ordered CaZr₀.₅Ti₀.₅O₃ [P4/mmm] by PBE -> lowest q = 0 optical phonon frequency ν_opt (minus sign if imaginary) -205.4 cm-1, relative permittivity εr (electronic contribution, averaged over directions) 5.321
tetradymite-type Sb2SeTe2 [R-3m], +2.25% uniaxial strain along [11-20], other dimensions held by SevenNet-0+D3(BJ) (machine-learned potential) -> lowest q = 0 optical phonon frequency ν_opt (minus sign if imaginary) 39.27 cm-1
B11 ZrAg [P4/nmm], -1% biaxial strain in the (100) plane by PET-OMAD-S (machine-learned potential) -> lowest q = 0 optical phonon frequency ν_opt (minus sign if imaginary) 126.6 cm-1
Cu2GaScO4 [P-3m1], on the lattice of Cu2GaAlO4 by PBEsol -> lowest q = 0 optical phonon frequency ν_opt (minus sign if imaginary) 21.43 cm-1, relative permittivity εr (electronic contribution, averaged over directions) 6.543
zinc-blende Si₀.₅Ge₀.₅, +2% uniaxial strain along [111], other dimensions held by LDA -> lowest q = 0 optical phonon frequency ν_opt (minus sign if imaginary) 403.1 cm-1
LuAgTa₄O₁₂ [P-1] by PET-MAD-S 1.6 (machine-learned potential) -> lowest q = 0 optical phonon frequency ν_opt (minus sign if imaginary) 55.76 cm-1
PdZnAl [F-43m] by PBEsol -> lowest q = 0 optical phonon frequency ν_opt (minus sign if imaginary) 182.6 cm-1
AsTe [Fm-3m], +1% biaxial strain in the (001) plane, other dimensions held by rev-vdW-DF2 -> lowest q = 0 optical phonon frequency ν_opt (minus sign if imaginary) 124.3 cm-1
zinc-blende ZnS [F-43m], -1.5% biaxial strain in the (001) plane by PET-OMat-S (machine-learned potential) -> lowest q = 0 optical phonon frequency ν_opt (minus sign if imaginary) 265.2 cm-1
Cd2Ga2O5 [P-3m1], at 6 GPa by rev-vdW-DF2 -> lowest q = 0 optical phonon frequency ν_opt (minus sign if imaginary) 52.16 cm-1
ZrGeN₂ [P4/mmm] by PBE -> lowest q = 0 optical phonon frequency ν_opt (minus sign if imaginary) -119.9 cm-1
Al₂SbBr [Cm] by PBE+D3(BJ) -> lowest q = 0 optical phonon frequency ν_opt (minus sign if imaginary) -73.25 cm-1
Cs₂AgYCl₆ [P4/mmm] by PBEsol -> lowest q = 0 optical phonon frequency ν_opt (minus sign if imaginary) 19.84 cm-1
ordered RbCl₀.₈I₀.₂ [P4/mmm] by PET-OMAD-S (machine-learned potential) -> lowest q = 0 optical phonon frequency ν_opt (minus sign if imaginary) -37.02 cm-1
Ga₅AlN₆ [P31m] by r2SCAN -> lowest q = 0 optical phonon frequency ν_opt (minus sign if imaginary) 151.3 cm-1, relative permittivity εr (electronic contribution, averaged over directions) 5.178, n∞ (orientational average) 2.275, linear birefringence (e-ray index minus o-ray index) 0.033
TaAlW₅Mo [R3m] by PET-OMat-S (machine-learned potential) -> lowest q = 0 optical phonon frequency ν_opt (minus sign if imaginary) 105.4 cm-1
AgAs [P6₃/mmc] by PET-OMAD-S (machine-learned potential) -> lowest q = 0 optical phonon frequency ν_opt (minus sign if imaginary) 74.26 cm-1
Ba3BPO3 [P63/mmc], +1% biaxial strain in the (0001) plane by PBEsol -> lowest q = 0 optical phonon frequency ν_opt (minus sign if imaginary) 45.21 cm-1, relative permittivity εr (electronic contribution, averaged over directions) 5.255, n∞ (orientational average) 2.292
LiAgGa₂ [Fm-3m] by PBEsol -> lowest q = 0 optical phonon frequency ν_opt (minus sign if imaginary) 123.4 cm-1
TiTaRuCo [Pmmm] by PET-OMat-S (machine-learned potential) -> lowest q = 0 optical phonon frequency ν_opt (minus sign if imaginary) 118.1 cm-1
Bi₂STe₂, 2D form by MACE-MPA-0 (machine-learned potential) -> lowest q = 0 optical phonon frequency ν_opt (minus sign if imaginary) 37.47 cm-1
BaHg₂As₂ [I4/mmm] by PBEsol -> lowest q = 0 optical phonon frequency ν_opt (minus sign if imaginary) 42.52 cm-1
V₂STe₂ [P-6m2] by PET-OMat-S (machine-learned potential) -> lowest q = 0 optical phonon frequency ν_opt (minus sign if imaginary) 79.04 cm-1
MgAg₃ [P6₃/mmc] by PET-OMat-S (machine-learned potential) -> lowest q = 0 optical phonon frequency ν_opt (minus sign if imaginary) 66.95 cm-1
MgSnN₂ [P3m1], -3% biaxial strain in the (0001) plane by MACE-MPA-0+D3(BJ) (machine-learned potential) -> lowest q = 0 optical phonon frequency ν_opt (minus sign if imaginary) 113.5 cm-1
KBiO₂ [R-3m] by PBE -> lowest q = 0 optical phonon frequency ν_opt (minus sign if imaginary) -67.68 cm-1
ordered Cd₀.₅Zn₁.₅SnO₄ [Imm2] by MACE-MPA-0 (machine-learned potential) -> lowest q = 0 optical phonon frequency ν_opt (minus sign if imaginary) 73.88 cm-1
Zr₃Nb₂Cr₃N₈ [Pm] by MACE-MPA-0 (machine-learned potential) -> lowest q = 0 optical phonon frequency ν_opt (minus sign if imaginary) 62.57 cm-1
AgNiCu2Al4 [Pmmm] by PET-OMat-S (machine-learned potential) -> lowest q = 0 optical phonon frequency ν_opt (minus sign if imaginary) 36.49 cm-1
beta-LiAl [Fd-3m], +2% biaxial strain in the (111) plane by MACE-MPA-0 (machine-learned potential) -> lowest q = 0 optical phonon frequency ν_opt (minus sign if imaginary) 232.9 cm-1
TlAlO2 [Fd-3m] by PBEsol -> lowest q = 0 optical phonon frequency ν_opt (minus sign if imaginary) -181.7 cm-1, relative permittivity εr (electronic contribution, averaged over directions) 5.415
CdHgPBr [Pmm2], +1% uniaxial strain along [010] by MACE-MPA-0 (machine-learned potential) -> lowest q = 0 optical phonon frequency ν_opt (minus sign if imaginary) 47.23 cm-1